r²SCAN+rVV10 run on a 5-atom Mo cluster on bare α-MoO3(010), lowest form found, unreacted with the surface (remark: this method missed its lab check; an atom lies within the surface; includes a change of depth between the clusters; a larger cell may hold a lower, longer shape) finished: fragmentation energy, N → 3 + 2 atoms, both fragments adsorbed = -0.98 eV
RPBE run on 5-atom Ni cluster on θ-TaN(0001) with a full layer of NH in the sites of the next N, most favorable adsorption geometry found, cluster unreacted with the surface (remark: the same calculation in r2SCAN+rVV10 missed its lab check; a lower flat form between the capping groups may have been missed; a much lower form may have been missed; rests on an intact structure that is metastable against reacting with the surface; the flat form may be barely stable, or a saddle; an idealized termination) finished: fragmentation energy, N → 3 + 2 atoms, both fragments adsorbed = 0.38 eV